Task: estimate the MS1 result for Sr$_2$Ca$_2$Sb$_2$Te [I4/mmm].
Answer: hole mass (harmonic mean over directions) 0.311 m_e

Q: What does optB88-vdW give for Al$_2$Se$_3$S$_2$ [Cm] (+2% strain along the [010] axis, no transverse cell relaxation)?
A: The hole mass (harmonic mean over directions) is 2.802 m_e.

Q: What does DFT-LDA give for carbon dioxide-III [Cmce] (at 0.5 GPa)?
A: The hole mass (harmonic mean over directions) is 2.967 m_e.

Task: estimate the DFT-LDA result for C$_9$H$_7$As$_3$ [P$\bar{1}$].
Answer: hole mass (harmonic mean over directions) 1.672 m_e

Q: What does r2SCAN meta-GGA give for sodium metaniobate [P4mm] (shear strain of +3.6% between the [001] and [110] directions) (remark: doubtful)?
A: The hole mass (harmonic mean over directions) is 1.579 m_e.

Q: What does r2SCAN meta-GGA give for Cs$_2$InI$_5$ [P4/mmm] (remark: doubtful)?
A: The hole mass (harmonic mean over directions) is 0.907 m_e.

Q: What does r2SCAN meta-GGA give for SrTaF$_7$ [P2$_1$/m]?
A: The hole mass (harmonic mean over directions) is 4.018 m_e.

Q: What does DFT (PBEsol) give for Cd3Zn3Se5Te [P3m1] (+1.6% biaxial strain in the (0001) plane, other dimensions held) (remark: doubtful: two programs disagree under PBEsol)?
A: The hole mass (harmonic mean over directions) is 0.200 m_e.